[r2SCAN+U] lithium cobalt phosphate in I-42d: ρ_calc = 4.17 g/cm³, energy above the lowest-energy combination of other phases = 85 meV/atom
[DFT-r2SCAN] TiRuBe in Pnma, no spin: average volume per atom = 12.8 A^3/atom
[DFT-r2SCAN] InPO4·H2O in P-1: calculated direct band gap = 4.46 eV
[DFT-r2SCAN] alpha-silicon nitride: ρ_calc = 3.19 g/cm³, energy above the lowest-energy combination of other phases = -497 meV/atom, cohesive energy of the solid = 6.02 eV atom⁻¹; vs observed: density = 3.2 g/cm³ (α, ceramic, hot pressed), cohesive energy = 3993.2 kJ/mol (α)
[r2SCAN+rVV10] AcGdNa2Te4 in Cccm: ρ_calc = 5.78 g/cm³, energy above the lowest-energy combination of other phases = 34 meV/atom, cohesive energy of the solid = 4.12 eV atom⁻¹
[DFT-r2SCAN] PtBaTeO6 in P312: net magnetic moment μ = 0.00 μB per atom
[DFT-r2SCAN] PbNb2C in P-3m1: net magnetic moment μ = 0.00 μB per atom
[DFT-r2SCAN] Al9Ce2C8 in R3m: net magnetic moment μ = 0.06 μB per atom
[DFT-HSE06] Cs4PdTe2 in R-3m: calculated direct band gap = 2.25 eV
[DFT-r2SCAN] AlNi3NaO5 in P21/m: average volume per atom = 9.3 A^3/atom
[DFT-r2SCAN] Bi2Sr2Ba4O11 in P1: net magnetic moment μ = 0.00 μB per atom
[DFT-r2SCAN] Rh2NaH7 in I4/mmm: ρ_calc = 4.57 g/cm³, energy above the lowest-energy combination of other phases = 131 meV/atom, cohesive energy of the solid = 2.88 eV atom⁻¹, density of states at the Fermi energy = 0.03 per eV per atom